compound	symmetry	functional	result
TlAu2BiCl6	R-3	r2SCAN	density 5.559 g/cm³; average nearest-neighbor distance 2.551 Å; cell parameter a 7.317 Å
CuNiSnSe4	Imma	r2SCAN	density 6.253 g/cm³; average nearest-neighbor distance 2.450 Å; cell parameter a 7.475 Å; lattice parameter b 7.571 Å; lattice parameter c 10.45 Å; avg. NN distance at the Ni site (6 neighbors) 2.490 Å